| Crystal | Symmetry | Theory | Mean atomic volume [Å3/atom] |
|---|---|---|---|
| K2PmTbO4 | P2/m | DFT (r2SCAN) | 16.8 |